Simulation summary

1. Ag2In3 (space group P-3m1): HSEsol computed VBM–CBM gap 0.00 eV
2. orthorhombic In2GaBSb3P (space group Pmm2): PET-OMAD-S (machine-learned potential) volume 26.0 Å^3/atom
3. orthorhombic CsRbLi2Hg2Se4 (space group Cmm2), constrained to the CsRbLi2Hg2Te4 lattice: r2SCAN+D3(BJ)-ATM computed VBM–CBM gap 2.16 eV
4. rhombohedral MgCdS2 (space group R3m): WC volume 23.6 Å^3/atom